Simulation summary

Calculations on the reaction EtSH → SEt* + H* (by S-H scission; EtSH = ethanethiol) on Mo(110) (clean surface) (in-plane cell area 1.12 nm²) with rev-vdW-DF2//r2SCAN+rVV10 (remark: not checked against measurements) yield a reaction energy (from the separated reactants to the adsorbed products) of -3.30 eV.
With r2SCAN+rVV10, we obtain for the etch step (*Si)2SiCl2 → the surface without it + SiCl2(g) (SiCl2 leaving; once the site has reacted with 1 HCl) on silicon (100)-(2×1) with a single chlorine on each dimer atom (1.18 nm² slab cell) (remark: not checked against measurements; includes the strain of a crowded layer) a reaction energy (to the adsorbed products, before desorption) of 2.28 eV.
With r2SCAN+rVV10, we obtain for the reaction [C6H4N3]* + MoCl5 → Cl* + [C6H4N3]MoCl4 at a full inhibitor layer of benzotriazole (bound by benzotriazole + OH* → C6H4N3* + H2O; 2.1 per nm²), less one molecule per cell, on amorphous SiO2 with 4.1 OH per nm² (1.45 nm² cell) (remark: not checked against measurements; one patch of a glass that a learned potential made; the reference layer relaxed to a lower form; the slab has a lower form) a reaction energy (from the separated reactants to the adsorbed products) of -0.48 eV and a reaction energy (from the separated reactants to the separated products) of 0.59 eV.
With r2SCAN+rVV10//rev-vdW-DF2, we obtain for breakdown of CH3C(C)C(CH)O already adsorbed on ruthenium (0001) into CH3C(C)CO* and CH* (remark: not checked against measurements) a reaction energy (each species adsorbed separately) of -0.74 eV.
With optB88-vdW//rev-vdW-DF2, we obtain for (CH3)3CNH* → (CH3)3CN* + H* on the Si-terminated Mo5Si3(110) surface (remark: not checked against measurements) a reaction energy (each species adsorbed separately) of -0.30 eV.
With r2SCAN+rVV10, we obtain for the reaction SiMe3* → SiMe2* + Me* (further dissociation; following SiMe3(NMe2) → SiMe3* + NMe2*; the grafted Si is bonded to three W of the surface) on clean tungsten (110) surface (in-plane supercell area 1.13 nm²) (remark: not checked against measurements) a reaction energy of 0.03 eV and a reaction energy (to the product, at the best site found) of -0.42 eV.
With RPBE//rev-vdW-DF2, we obtain for the elementary step SiH3I* → SiH2I* + H* at the Ni/Si-terminated (111) surface of NiSi (remark: not checked against measurements) a reaction energy (each species adsorbed separately) of -1.20 eV.
Calculations on the splitting of cyclo[CH(O)CHCH2CH2CHCH] into cyclohexa-1,3-diene and atomic oxygen on rhodium (211) (all species adsorbed) (chd: 1,3-cyclohexadiene) with optB88-vdW//rev-vdW-DF2 (remark: not checked against measurements) yield a reaction energy (each species adsorbed separately) of -1.41 eV.
With rev-vdW-DF2//r2SCAN+rVV10, we obtain for the reaction O-H* + HfCp2Cl2 → O-Hf(C5H5)Cl2* + CpH (HfCp2Cl2 = dichlorobis(cyclopentadienyl)hafnium) on TiN(111) with a full monolayer of O at the next-layer N lattice sites and 1/3 ML H bonded to O (in-plane cell area 0.93 nm²) (remark: not checked against measurements) a reaction energy (from the separated reactants to the adsorbed products) of -1.20 eV, a reaction energy (from the separated reactants to the separated products) of -0.83 eV and a desorption energy of the gaseous product of 0.37 eV.
With rev-vdW-DF2, we obtain for the reaction SiH4* + Cl* → SiH3* + HCl* on Si/Ti-terminated Ti5Si3(0001) (remark: not checked against measurements; the program warned about an electronic state) a reaction energy (each species adsorbed separately) of 2.66 eV.
With rev-vdW-DF2, we obtain for CH3CH* → CH2CH* + H* on the Al-terminated Al3Ta(110) surface (remark: not checked against measurements) a reaction energy (each species adsorbed separately) of 0.74 eV.
Calculations on the reaction Hf(NMe2)4 → Hf(NMe2)3* + NMe2* (Hf(NMe2)4 = tetrakis(dimethylamido)hafnium) at a full inhibitor layer of butyl(dimethylamino)dimethylsilane (bound by SiMe2(nBu)(NMe2) → SiC8H20N* + ½ H2; 1.3 per nm²) on Cu(111) (clean surface) (in-plane cell area 1.48 nm²) with rev-vdW-DF2//r2SCAN+rVV10 (remark: not checked against measurements; the inhibitors move aside, over an unknown barrier) yield a reaction energy (from the separated reactants to the adsorbed products) of 0.55 eV.
Calculations on the reaction Mo(CO)6 → Mo(CO)5* + CO at a full inhibitor layer of trichloro(propyl)silane (bound by Si(nPr)Cl3 + H* → SiC3H7Cl2* + HCl; 2.7 per nm²) on amorphous Al2O3 with 7.2 OH per 100 Å² of surface (in-plane cell area 1.11 nm²) with rev-vdW-DF2//r2SCAN+rVV10 (remark: not checked against measurements; one patch of a glass that a learned potential made; the slab has a lower form) yield a reaction energy (from the separated reactants to the adsorbed products) of 2.60 eV and a reaction energy (from the separated reactants to the separated products) of 2.75 eV.
With rev-vdW-DF2//r2SCAN+rVV10, we obtain for the reaction iPrOH → OiPr* + H* (by O-H scission; iPrOH = isopropanol) on amorphous HfO2 with 6.7 OH per 100 Å² of surface (in-plane cell area 1.19 nm²) (remark: not checked against measurements; one patch of a glass that a learned potential made) a reaction energy (from the separated reactants to the adsorbed products) of -0.91 eV.
With RPBE//rev-vdW-DF2, we obtain for CCHCC(a) → CCHC(a) + C(a) on the iridium (211) surface (remark: not checked against measurements) a reaction energy (each species adsorbed separately) of -0.40 eV.
Calculations on the reaction CH3N(C)CH2CHCH2* + O* → CH3N(C)CH2CCH2* + OH* on Ni(111) with RPBE//rev-vdW-DF2 (remark: not checked against measurements) yield a reaction energy (each species adsorbed separately) of 0.42 eV.
With r2SCAN on r2SCAN+rVV10 geometries, we obtain for the reaction Si-O + H2O → Si-OH + H-O of one molecule with one Si-O bond in organosilicate glass (SiCOH) with one methyl group to three Si (modelled as Si30C10O55H30) (at one 1.64 Å bond picked for a low transition state, with the attacked Si bonded to 3 O and 1 C, and the leaving O to 2 Si at an angle of 124° to the bond) (remark: the same calculation in r2SCAN+rVV10 missed its lab check on reaction energies; the glass is a bond-switching model) a reaction energy (from the free gas and the empty glass, negative if favourable) of -0.18 eV.
Calculations on the reaction AlCl* + H* → Al* + HCl* on Al-terminated θ-CuAl2(001) with RPBE//rev-vdW-DF2 (remark: this method puts whole depositions too far uphill) yield a reaction energy (each species adsorbed separately) of 1.00 eV.
With r2SCAN+rVV10, we obtain for the reaction O-H* + Hf(NMe2)4 → O-Hf(NMe2)3* + HNMe2 (Hf(NMe2)4 = tetrakis(dimethylamido)hafnium) at a full inhibitor layer of aniline (bound by aniline + OH* → C6H6N* + H2O; 2.7 per nm²) on amorphous MoO3 with 4.1 × 10¹⁴ OH/cm² (model of Mo native oxide) (in-plane cell area 1.46 nm²) (remark: not checked against measurements; one patch of a glass that a learned potential made) a reaction energy (from the separated reactants to the adsorbed products) of -2.90 eV.
Calculations on the reaction OH* + Hacac → acac* + H2O (Hacac = acetylacetone (enol)) on hydroxylated m-ZrO2(-111) surface (4.5 bridging OH/nm²) (in-plane cell area 1.33 nm²) with ωB97M-V//r2SCAN+rVV10 (remark: not checked against measurements) yield a reaction energy (from the separated reactants to the adsorbed products) of -1.59 eV, a reaction energy (from the separated reactants to the separated products) of -0.48 eV, a reaction energy (from the separated reactants to the separated products, with the surface annealed) of -0.65 eV and a desorption energy of the gaseous product of 1.12 eV.
With rev-vdW-DF2, we obtain for the reaction Al(acac)* → Al* + acac* on Al/Sc-terminated Al3Sc(111) (acac: acetylacetonate) (remark: this method puts whole depositions too far uphill) a reaction energy (each species adsorbed separately) of -0.10 eV.
Calculations on NH2(a) + O(a) → NH(a) + OH(a) on TaSi2(10-12) (Si-terminated) with r2SCAN+rVV10//rev-vdW-DF2 (remark: not checked against measurements; the surface itself rearranges) yield a reaction energy (each species adsorbed separately) of 0.47 eV.
Calculations on the reaction HCl* → Cl* + H* on Si-terminated tetragonal MoSi2(112) precovered with 3.2 CH per nm² (slab cell with a surface area of 1.24 nm²) with optB88-vdW//rev-vdW-DF2 (remark: not checked against measurements) yield a reaction energy (each species adsorbed separately) of -2.17 eV.
With HSE06-D3(BJ)//r2SCAN+rVV10, we obtain for the reaction N-H* + Mo(NMe2)4 → N-Mo(NMe2)3* + HNMe2 (Mo(NMe2)4 = tetrakis(dimethylamido)molybdenum) at a full inhibitor layer of acetylacetone (enol) (bound by Hacac + NH2* → C5H7O2* + NH3; 3.4 per nm²), less one molecule per cell, on amorphous Si3N4 with 4.3 NH2 and 4.3 NH per nm² (1.16 nm² cell) (remark: not checked against measurements; its edge-sharing tetrahedra may be unusually reactive; its electronic state is in doubt; one patch of a glass that a learned potential made; the slab has a lower form) a reaction energy (from the separated reactants to the adsorbed products) of 1.69 eV.
Calculations on the reaction CO* → C* + O* on Si-terminated C54-TiSi2(111) with optB88-vdW//rev-vdW-DF2 (remark: not checked against measurements; the surface itself rearranges) yield a reaction energy (each species adsorbed separately) of -1.07 eV.
Calculations on the formation of RhCl2* and HCl* from RhCl3* and H* on the Si-terminated (011) facet of MnP-type RhSi (b < a < c setting) with r2SCAN+rVV10//rev-vdW-DF2 (remark: this method puts whole depositions too far uphill) yield a reaction energy (each species adsorbed separately) of 0.58 eV.
With RPBE//rev-vdW-DF2, we obtain for the reaction Ti(C2H4)CpCl2* → TiCpCl2* + C2H4* on Al-terminated γ-TiAl(110) (remark: this method puts whole depositions too far uphill; may include the slab's own magnetism) a reaction energy (each species adsorbed separately) of -0.44 eV.
With optB88-vdW//rev-vdW-DF2, we obtain for the reaction HI* → H* + I* on Mo/N-terminated β-Mo2N(001) (remark: not checked against measurements) a reaction energy (each species adsorbed separately) of -2.29 eV.
With RPBE//rev-vdW-DF2, we obtain for the carbon-depositing step CNH* → NH* + C* on aluminum-terminated RuAl(100) (remark: not checked against measurements) a reaction energy (each species adsorbed separately) of 0.24 eV.
Calculations on the reaction H* + H* → H2(g) (recombinative desorption) at two neighbouring atoms of a step's edge (C-H and C-H) on H-covered 4H-SiC(0001) with bilayer steps (2.62 nm² cell) with r2SCAN+rVV10 (remark: not checked against measurements) yield a reaction energy (to the separated products) of 4.16 eV.
Calculations on cyclo[C(CH2CH3)(SiH3)CHCHCHCH]* to cyclo[C(CH2CH3)(SiH2)CHCHCHCH]* + H* over Ni-terminated δ-Ni2Si(100) (axes b < a < c) with optB88-vdW//rev-vdW-DF2 (remark: not checked against measurements) yield a reaction energy (each species adsorbed separately) of -0.03 eV.